Simulation summary

Sc₄Nb₂C₃Bi₃ [C2/c, No. 15] was studied in DFT (r2SCAN), where its orbital-resolved DOS at EF for Sc 3d (eV⁻¹ per Sc atom) equals 0.46, its orbital-resolved DOS at EF for Nb 4d (eV⁻¹ per Nb atom) equals 0.81, its orbital-resolved DOS at EF for C 2p (eV⁻¹ per C atom) equals 0.092, its orbital-resolved DOS at EF for Bi 6s (eV⁻¹ per Bi atom) equals 0.027 and its orbital-resolved DOS at EF for Bi 6p (eV⁻¹ per Bi atom) equals 0.43. Within DFT (r2SCAN), Ba₃Cu₂Ga₂ [C2/m, No. 12] is found to have a volumetric mass density of 5.25 g/cm³. Within r²SCAN+rVV10, Na₂Sc₂ZrSe₆ [C2/m, No. 12] is found to have an electron density-of-states effective mass of 1.8 mₑ, a 300 K effective density of conduction-band states NC of 5.8e+19 per cm³, an energy of the next conduction band above the lowest one of 0.21 eV, an effective mass of a hole (m*h) of 0.52 mₑ, a DOS effective mass m*_DOS (holes) of 1.2 mₑ and a NV (300 K) of 3.4e+19 per cm³. Within DFT (r2SCAN), V₃W [Immm, No. 71] is found to have an E_f of 0.0 eV per atom. TlCu2O2(SeO4)2 [C2/m] was studied in DFT (r2SCAN), where its orbital-resolved DOS at EF for Tl 6s (eV⁻¹ per Tl atom) equals 0.002, its orbital-resolved DOS at EF for Tl 6p (eV⁻¹ per Tl atom) equals 0.002, its orbital-resolved DOS at EF for Cu 3d (eV⁻¹ per Cu atom) equals 0.042, its orbital-resolved DOS at EF for Se 4p (eV⁻¹ per Se atom) equals 0.001 and its orbital-resolved DOS at EF for O 2p (eV⁻¹ per O atom) equals 0.093. LaPuN₂ [R3̄m, No. 166] was studied in DFT (r2SCAN), where its density of states at the Fermi level with spin-orbit coupling equals 0.37 per eV per atom. CrAt₃ [R3̄, No. 148] was studied in r²SCAN+rVV10 shifted to the HSE06 gap, where its refractive index for 589 nm light polarised normal to the c axis equals 3.15 and its refractive index nc at 589 nm equals 2.84. Within DFT (r2SCAN), Ca₃Rh₂Sb₃ [Cmcm, No. 63] is found to have a computed band gap of 0.0 eV.